According to r²SCAN, a neutral Ga vacancy (V_Ga) in strontium gallium germanide (SrGaGe) (space group P63/mmc) (Ga-rich) has a defect formation energy of 0.62 eV.
At the r²SCAN level, the (011) surface plane of B-type AlP3O9 (top layer AlO3, then P) shows an outward relaxation of surface O atoms relative to the slab center of 0.07 angstrom and an outward relaxation of surface Al atoms relative to the slab center of -0.51 angstrom.
According to r2SCAN+rVV10, the (-111) surface of C12H12BN8Tl (space group P-1) (ending in N (out of C2N2H) over H (out of C2H), CH (out of CH2), C, H, H (out of CH2), 2 H, 2 C (out of C2H), C2NH (out of C2N2H) and N) has a surface energy of 0.18 J/m2.
According to r2SCAN+rVV10, the (010) surface of Rb2PtAs2 (space group Cmcm) (ending in Rb over 2 As, from the bulk band edges) (remark: The ionisation energy lies outside the usual range, so it may be wrong) has an IP of 1.44 eV.
According to RPA+ on r2SCAN's orbitals, B migration by the interstitial mechanism in HfO2 (polar orthorhombic, charge +3) (remark: this method missed its lab check) has a migration energy barrier in the [0 0 1] direction of 0.68 eV.
According to HSE06, the Ge–Sn complex (Ge_In–Sn_In) in bixbyite In2O3 (space group Ia-3) (remark: shallow levels aren't counted) has an only stable charge state of 2 e.
According to r2SCAN with HSE06 band edges, interstitial Ti in Ba2TiO4 (space group P21/c) (in the growth that favours it most) has a formation energy (charge -2, Fermi level at VBM) of 13.83 eV, a formation energy (charge -3, Fermi level at VBM) of 19.49 eV and a formation energy (charge -4, Fermi level at VBM) of 25.36 eV.
According to r2SCAN with HSE06 band edges, Cl on S's site in NdEr3S6 (space group P21/m) (site 2e at 0.48 0.25 0.11, in the growth that favours it most) (remark: further charges may be stable) has a formation energy for EF in the middle of the band gap of -0.65 eV.
At the r2SCAN+rVV10 with HSE06 band edges level, an Y interstitial (Y_i) in yttrium scandium selenide (YScSe3) (space group C2/m) (in the growth that favours it most) (remark: further charges may be stable) shows a formation energy (charge +3, Fermi level at VBM) of -3.48 eV and a formation energy (charge +2, Fermi level at VBM) of -2.18 eV.
According to r2SCAN with HSE06 band edges, Cr at the Ge position (Cr_Ge) in Cd2GeSiP4 (space group I-4) (in the growth that favours it most) has a formation energy (charge +2, Fermi level at VBM) of 1.68 eV, a formation energy (charge +1, Fermi level at VBM) of 1.12 eV, a formation energy (charge 0, Fermi level at VBM) of 1.21 eV, a formation energy (charge -1, Fermi level at VBM) of 2.38 eV, a formation energy (charge -2, Fermi level at VBM) of 4.18 eV and a formation energy (charge -3, Fermi level at VBM) of 6.58 eV.
According to r2SCAN with HSE06 band edges, Tb at the Hg position (Tb_Hg) in MgHgSi2P4 (space group I-4) (remark: 4f levels left out) has a (0/+) donor level above the valence band of 1.95 eV and a (0/+) donor level below the conduction band of 0.25 eV.
At the r2SCAN on a learned potential's paths level, O vacancy hopping in monoclinic Y2WO6 (ion charge: -2, path: the easiest that leads in all three directions) shows a migration barrier Em for 3D percolation of 1.52 eV.